Computed values

* Sn on Mo's site in free-standing monolayer 2H-MoTe2: HSE (remark: a lower bound, as the guest's own compounds aren't counted; not checked against measurements) formation energy when neutral (Mo-rich, with Sn from α-Sn) 3.33 eV, formation energy when neutral (Te-rich, with Sn from α-Sn) 2.33 eV